| Compound | Symmetry | Theory | Result |
|---|---|---|---|
| Ba$_3$BiB$_3$O$_9$ | R$\bar{3}$ | r2SCAN | closest B–O contact distance 1.36 Å; closest Bi–O contact distance 2.35 Å; closest Ba–O contact distance 2.65 Å |
| TiCuS$_2$ | R3m | r2SCAN | unscreened Drude plasma frequency ħω_p 1.60 eV; minimum Drude plasma frequency over polarization directions 1.32 eV; lowest volume plasmon energy E$_p$ 20.28 eV; onset of interband transitions 0.77 eV; solar absorptance of an opaque sample 62 %; visible transmittance T$_{vis}$ at a film thickness of 10 nm 45 % |